DFT results

With harmonic transition-state theory on rev-vdW-DF2, we obtain for the reaction cyclo[C(CH2CH2)CHCHCHCH]* → cyclo[C(CHCH2)CHCHCHCH]* + H* on Mo(110) (remark: this method missed its lab check on barriers) a log10 of the forward rate constant in s⁻¹ (200 °C) of 12.7, a log10 of the forward rate constant in s⁻¹ (300 °C) of 12.8, a log10 of the forward rate constant in s⁻¹ (400 °C) of 12.8 and a log10 of the backward rate constant in s⁻¹ (300 °C, per site at unit coverages) of 4.0.